Simulation summary

[r²SCAN] low-density amorphous structure of InGaZnO4 at 5.53 grams per cubic centimetre, O atom (of a hydroxyl; neighbours Ga at 1.98 Å (which has 5 O), Zn at 2.04 Å (5 O), Ga at 2.26 Å (5 O); H at 0.967 Å; 0.97 Å from the defect) at interstitial H (charge +1; as a hydroxyl; nearest metals Zn at 2.4 Å, Ga at 2.6 Å, Ga at 2.6 Å, In at 3.1 Å and Zn at 3.2 Å) (remark: such values missed their lab check; a learned potential made the glass): ¹⁷O quadrupolar coupling constant C_Q = -6.29 MHz, electric-field-gradient (EFG) asymmetry η = 0.53